First-principles data

With optB88-vdW, we obtain for the (001) surface of RuPt₂ (space group I4/mmm) (17.5 Å thin film) an electron work function of 5.36 eV.
With HSE06, we obtain for the (101) surface of Nb₃IrPt₂ (space group P4/mmm) (5.5 Å thin film) an electron work function of 4.56 eV.
With PBEsol, we obtain for a slab cut parallel to the (100) plane of CaMgPt₂Al (~10 Å thick, outermost Al replaced by In) an electron work function of 3.85 eV.
With vdW-DF3-opt2, we obtain for the (110) surface of Ti₅In₄Ga (space group P4/mmm) (8.3 Å thin film) an electron work function of 4.28 eV.